According to isotropic Eliashberg theory in r2SCAN, Al3S4 (Fd-3m) (spin-orbit: if heavy) has a superconducting temperature by isotropic Eliashberg theory of 0.4 K. At the isotropic Eliashberg theory in r2SCAN level, Sc3GaN (Pm-3m) shows a superconducting temperature by isotropic Eliashberg theory of 0.0 K. At the isotropic Eliashberg theory in r2SCAN level, Zr2TaNb6Pb (P4/mmm) shows a superconducting temperature by isotropic Eliashberg theory of 12.1 K. According to isotropic Eliashberg theory in r2SCAN, ScPtIn (P-62m) has a superconducting temperature by isotropic Eliashberg theory of 3.0 K. According to isotropic Eliashberg theory in r2SCAN, Sc5TiN6 (C2/m) has a superconducting temperature by isotropic Eliashberg theory of 0.0 K. According to isotropic Eliashberg theory in PBEsol, ScZrNb4Cu3 (P4/nmm) has a superconducting temperature by isotropic Eliashberg theory of 9.8 K. According to isotropic Eliashberg theory in r2SCAN, Ca2Mg3In (R-3m) has a superconducting temperature by isotropic Eliashberg theory of 0.0 K. At the Eliashberg theory (on r2SCAN's linear response, with PBEsol's spin-orbit correction) level, Li4RhAu6Si6 (Im-3m) (spin-orbit: if heavy) shows a superconducting temperature by isotropic Eliashberg theory of 0.0 K, a superconducting temperature by anisotropic Eliashberg theory in r2SCAN, with any correction for spin-orbit coupling of 0.0 K, an electron-phonon coupling λ of 0.32, a logarithmic mean energy of the phonons that couple in r2SCAN, with any correction for spin-orbit coupling of 15.0 meV, a Sommerfeld coefficient γ in r2SCAN, with any correction for spin-orbit coupling of 11.68 mJ/(mol K²) and a product of λ and the phonons' mean square energy in r2SCAN, with any correction for spin-orbit coupling of 148 meV². According to isotropic Eliashberg theory in PBEsol, TiNb2S6 (P-3m1) has a superconducting temperature by isotropic Eliashberg theory of 13.7 K. At the Eliashberg theory (on r2SCAN's linear response, with PBEsol's spin-orbit correction) level, jacutingaite-type HgPd2Se3 (spin-orbit: if heavy) shows a superconducting temperature by isotropic Eliashberg theory of 0.0 K, a superconducting temperature by anisotropic Eliashberg theory in r2SCAN, with any correction for spin-orbit coupling of 0.0 K, an electron-phonon coupling λ of 0.23, a logarithmic mean energy of the phonons that couple in r2SCAN, with any correction for spin-orbit coupling of 9.7 meV, a Sommerfeld coefficient γ in r2SCAN, with any correction for spin-orbit coupling of 2.57 mJ/(mol K²) and a product of λ and the phonons' mean square energy in r2SCAN, with any correction for spin-orbit coupling of 42 meV². At the Eliashberg theory (on r2SCAN's linear response, with PBEsol's spin-orbit correction) level, Zr7NbW (R3) (spin-orbit: if heavy) shows a superconducting temperature by isotropic Eliashberg theory of 4.8 K, a superconducting temperature by anisotropic Eliashberg theory in r2SCAN, with any correction for spin-orbit coupling of 4.7 K, an electron-phonon coupling λ of 0.81, a logarithmic mean energy of the phonons that couple in r2SCAN, with any correction for spin-orbit coupling of 11.4 meV, a Sommerfeld coefficient γ in r2SCAN, with any correction for spin-orbit coupling of 34.46 mJ/(mol K²) and a London penetration depth without defects in r2SCAN, with any correction for spin-orbit coupling of 87 nm. According to isotropic Eliashberg theory in PBEsol, In3O (P-3m1) has a superconducting temperature by isotropic Eliashberg theory of 5.0 K.